DFT (r2SCAN) run on MoNi₂P₃ (P6̄m2) finished: enthalpy of formation = -0.55 eV atom⁻¹